First-principles data

Compound	Space group	Case	Method	Remark	Result	experimental value
Sr2Ni2SnSi3	No. 8	-	DFT-HSE06	-	V/N 19.6 Å³/atom	-
InB2N3	P63/m	-	vdW-DF2	doubtful: it relaxed to a cell whose proportions differ from the given one's by over 8%	V/N 12.4 Å³/atom	-
HfZr2S3Se3	No. 146	uniaxial strain ε = -1% along [11-20]	HSE06+D3(BJ)	-	calculated energy gap 1.23 eV	-
low cristobalite (SiO2)	-	-	DFT-HSE06	-	electron band mass 0.55 m₀	SiO2 (amorphous): electron mass 0.5 m_e (film, tunnelling effective mass, thermally grown thin oxide, Fowler-Nordheim tunnelling)
Mn3Fe3Pt2Ni4	No. 10	-	OFR2	-	electronic DOS in a window of about ±0.4 eV centered on the Fermi energy 0.720 states/eV per atom; near-EF spin polarization -28.26 %; maximum local spin moment 3.531 Bohr magnetons	-
WPt5	No. 123	-	optB88-vdW	-	V/N 15.8 Å³/atom	-
Cu2BiInSe4	No. 121	-	DFT-PBEsol	-	electron band mass 0.61 m₀	-
Mg2SnSiAs4	No. 82	+2% isotropic strain within the (100) plane	DFT (LDA)	-	mh* (harmonic average over directions) 0.186 m₀; strain-induced change in total energy 4.328 meV per atom; ⟨σ∥⟩ (tension positive) 1.431 GPa	-
CoIr2PdGe4	No. 6	-	DFT-PBEsol	-	V/N 14.9 Å³/atom	-
Y5Lu3Sb8	R-3m	-	MACE-MPA-0 (machine-learned potential)	without LO-TO splitting	ω_max(Γ) 169 cm^-1	-
Mg2GaVO6	No. 146	-	DFT-HSE06	-	calculated direct gap Eg,dir 3.467 eV; mh* (harmonic average over directions) 1.225 m₀	-
LiZnBN2	No. 119	-	AM05+U	-	static εr 6.5	-
C7H3AtN4	No. 4	at 1.5 GPa	r2SCAN+D3(BJ)	-	unit-cell edge length a 4.204 Å; cell length b 6.821 Å; lattice constant c 12.96 Å; density 3.209 g cm⁻³; mean NN distance 1.269 Å; avg. 1NN shell distance (At site) 2.178 Å	-
MnCrF5	No. 15	-	DFT-r2SCAN	-	maximum local spin moment 4.598 Bohr magnetons	-
LaRh2O6	P-31m	-	MACE-MPA-0 (machine-learned potential)	-	V/N 13.7 Å³/atom	-
Sr2NiO2Cl2	No. 139	AFM stacking of FM (110) layers	DFT-HSE06	doubtful: the run may have ended in a false, metastable or unconverged electronic or spin state	maximum local spin moment 0.000 Bohr magnetons	-